When tetragonal Zr$_{3}$Ge(110) (No. 86) is calculated with r2SCAN+rVV10, the E$_{surf}$ is 1.93 J/m2.
When the (121) surface of Ag2ZnSiSe4 (I-4) is calculated with r²SCAN, the E$_{surf}$ is 0.40 J/m2.
When triclinic Ag$_{16}$Al$_{15}$BSe$_{8}$S$_{24}$(11-2) (No. 1) is calculated with r²SCAN, the E$_{surf}$ is 0.55 J/m2.
When rhombohedral ordered W$_{0.875}$Mo$_{0.125}$S$_{2}$(11-20) (No. 160) is calculated with r2SCAN+rVV10, the E$_{surf}$ is 2.32 J/m2.
We ran r²SCAN on the (21-31) facet of TbPt2Cu3 (P6/mmm, no. 191) and found that its E$_{surf}$ is 1.67 J/m2.
We ran GGA-PBEsol on the (111) surface of ZrCu4Ag (F-43m) and found that its E$_{surf}$ is 1.84 J/m2.
We ran r²SCAN on hexagonal SrLaIn(11-23) (No. 194) and found that its E$_{surf}$ is 0.78 J/m2.
When cubic Nb$_{6}$RuPd(211) (No. 200) is calculated with r²SCAN, the E$_{surf}$ is 2.59 J/m2.
We ran r²SCAN on hexagonal Zr$_{2}$Ge(21-30) (No. 189) and found that its E$_{surf}$ is 1.97 J/m2.
We ran r²SCAN on tetragonal CoIr$_{4}$(101) (No. 87) and found that its E$_{surf}$ is 2.91 J/m2.
When anti-CdI2-type Ti$_{2}$O(01-11) is calculated with GGA-PBEsol, the E$_{surf}$ is 1.78 J/m2.
We ran r2SCAN+rVV10 on full-Heusler Na$_{2}$TlSb(331) and found that its E$_{surf}$ is 0.47 J/m2.
When trigonal Fe$_{2}$Co$_{3}$Si(10-10) (No. 164) is calculated with r²SCAN, the E$_{surf}$ is 2.69 J/m2.
We ran r2SCAN+U on the (010) surface of CuNi7Ta16O48 (P-1) and found that its E$_{surf}$ is 1.40 J/m2.
When the (021) surface of Hg3TeS2 (Cc) is calculated with r²SCAN, the E$_{surf}$ is 0.28 J/m2.
When monoclinic Ti$_{5}$Al$_{2}$(010) (No. 12) is calculated with r²SCAN, the E$_{surf}$ is 1.92 J/m2.
When the (20-21) surface of WC-type ZrSe (P-6m2) is calculated with r²SCAN, the E$_{surf}$ is 1.53 J/m2.
We ran r²SCAN on tetragonal Sc$_{4}$Pd$_{3}$Cu(104) (No. 123) and found that its E$_{surf}$ is 1.32 J/m2.
When tetragonal Ta$_{11}$V$_{4}$(210) (No. 136) is calculated with r²SCAN, the E$_{surf}$ is 2.90 J/m2.
We ran r²SCAN on MnP-type NiGe(001) (NM calculation) and found that its E$_{surf}$ is 1.46 J/m2.
We ran r²SCAN on the (110) surface of Pr2MgSi2 (P4/mbm) and found that its E$_{surf}$ is 1.25 J/m2.
We ran r²SCAN on cubic Ni(100) (No. 225) and found that its E$_{surf}$ is 2.56 J/m2. In the lab, Ni (Fm-3m) shows a mean surface energy of 1.81 J/m² (solid at melting point).
We ran r²SCAN on trigonal Hf$_{6}$CN$_{2}$(2-1-12) (No. 162) and found that its E$_{surf}$ is 2.05 J/m2.
When rhombohedral InSbSe$_{3}$(0001) (No. 160) is calculated with r2SCAN+rVV10, the E$_{surf}$ is 0.17 J/m2.
We ran r²SCAN on the (114) surface of CaMg8Hg3Zn4S16 (I-4m2) and found that its E$_{surf}$ is 0.54 J/m2.
We ran r²SCAN on the (112) surface of Ag4In3 (I4/mmm) and found that its E$_{surf}$ is 0.57 J/m2.
When tetragonal Fe$_{4}$Ni$_{5}$(211) (No. 123) is calculated with r²SCAN, the E$_{surf}$ is 2.55 J/m2.
We ran r²SCAN on orthorhombic SrPdGa$_{3}$(131) (No. 63) and found that its E$_{surf}$ is 0.98 J/m2.
We ran r²SCAN on cubic Sc$_{12}$Co$_{6}$Te(321) (No. 204) and found that its E$_{surf}$ is 1.38 J/m2.
We ran r²SCAN on hexagonal Y$_{3}$SiN$_{2}$(10-11) (No. 194) and found that its E$_{surf}$ is 1.30 J/m2.
We ran r²SCAN on monoclinic ZnSiAsP(010) (No. 9) and found that its E$_{surf}$ is 0.86 J/m2.
We ran r²SCAN on tetragonal Tc$_{2}$Al(103) (No. 139) and found that its E$_{surf}$ is 2.81 J/m2.